{"formula": "180° domain wall on (010) in ferroelectric orthorhombic Pca2_1 HfO2 with Si substituted for Hf at the wall", "case": "tetragonal mode in phase across the wall, in-register polar layers, 0 charge state, defect position (0, 0, 0) in nonpolar parent cell units, one defect every 53 Å² of wall, non-crossing wall motion (O within its cation tetrahedron)", "xc": "HSE06 on r2SCAN+rVV10 geometries", "remark": "not checked against measurements", "domain-wall motion barrier without the defect, for the same wall area [eV]": 0.254}
{"formula": "amorphous multicomponent oxide with In, Ga and Zn cations in a mole ratio of 2:2:1", "case": "Zn atom (bonded to 5 O; 3.77 Å from the defect) at interstitial H (charge -1; as a hydroxyl; nearest metals In at 2.5 Å, In at 2.7 Å, Ga at 2.8 Å, In at 2.8 Å and In at 2.9 Å)", "xc": "r²SCAN", "remark": "not checked against measurements; a learned potential made the glass; metals trap two of the electrons, and in HSE06 such forms are almost never as stable as charge +1; without the cell's charged background, about 0.2 eV higher per unit of positive charge; with the core hole its sign may differ", "initial-state Zn 1s core-level binding energy shift relative to the Zn average in the defect-free film [eV]": -0.17, "Zn 1s binding energy shift without final-state effects, relative to the same atom in the absence of the defect [eV]": 0.20}
{"formula": "gas-phase reaction Ta(NMe2)5 + HF → TaF(NMe2)4 + HNMe2", "xc": "transition-state theory on r2SCAN-D4//PBE0-D3(BJ)", "remark": "not checked against measurements; the reactants first form a complex; the barrier from the reactants' complex may be much higher", "base-10 logarithm of the per-molecule reaction rate in s⁻¹ at 400 °C and p(co-reactant) = 100 Pa": 6.4}
{"formula": "ZnInGaO4", "sg": "R3m", "case": "Ti on Zn's site, ordered model, charge +2, no free-carrier scattering, 1e20 defects/cm³, averaged over directions", "xc": "r2SCAN + T-matrix and Boltzmann transport", "remark": "this method missed its lab check on dopants that give free carriers; the real, disordered material conducts heat much less well", "lattice thermal conductivity at 300 K with defect scattering from the mass difference only [W/mK]": 24.4}
{"formula": "ScCoB4", "sg": "Pbam", "case": "r2SCAN structure, axes c < a < b", "xc": "LAK + Boltzmann transport with a constant mean free path", "remark": "the same calculation in r2SCAN missed its lab check; the mean Hall coefficient's sign depends on the scattering that is assumed", "weak-field ordinary Hall coefficient at 295 K with the magnetic field along the a axis [×10⁻¹⁰ m³/C]": -1.44, "ordinary Hall coefficient for B ∥ b and ω_cτ ≪ 1 at 295 K (R_H < 0 for electrons) [×10⁻¹⁰ m³/C]": 2.80, "ordinary Hall coefficient R_0 in the low-field limit (T = 295 K, H ∥ c, negative for electrons) [×10⁻¹⁰ m³/C]": -4.99, "ordinary Hall effect (OHE) coefficient averaged over orientations at 295 K (weak field, negative for electrons) [×10⁻¹⁰ m³/C]": -1.21}
{"formula": "wurtzite AlN with 16.7% Mg and 16.7% Zr on the cation sublattice", "case": "(0001) film, 0% epitaxial strain, one Al32Mg8Zr8N48 SQS supercell", "xc": "LDA", "remark": "the same calculation in r2SCAN+rVV10 missed its lab check", "kt2 (electromechanical coupling) [%]": 20.9}
{"formula": "Si–Ge bond oxidation by aqueous HO2⁻ in the Si(OSiH3)2(GeH3)-GeH3 cluster model of native-oxide-covered SiGe", "case": "3 more waters included explicitly, 1 mol dm⁻³ etchant, oxidation proceeds stepwise", "xc": "ωB97M-V/SMD//B3LYP-D4", "remark": "this method missed its lab check; rough, as its top isn't a saddle; ωB97M-V's barriers for Ge and SiGe are far above those from measured etch rates", "gas-phase electronic contribution to ΔG‡ at 25 °C [kJ/mol]": -59.5, "implicit solvation contribution to the free energy barrier at 25 °C [kJ/mol]": 31.8, "ZPE part of the Gibbs barrier (25 °C) [kJ/mol]": 6.4, "thermal enthalpy contribution to ΔG‡ at 25 °C [kJ/mol]": 0.0, "−TΔ‡S (25 °C) [kJ/mol]": 54.7}
{"formula": "coherently strained V on Pd(100)", "case": "2-ML overlayer", "xc": "r2SCAN+rVV10", "remark": "the slab's magnetism may be an artefact", "WF [eV]": 3.63, "shortest distance between the first layer and substrate Pd atoms [Å]": 2.63, "Bader partial charge per atom in the first layer [e]": 0.50, "magnitude of the topmost atomic layer's Hirshfeld magnetic moment per atom (spin only) [Bohr magnetons]": 2.18, "surface d-band center vs. E_F, top layer [eV]": 0.61}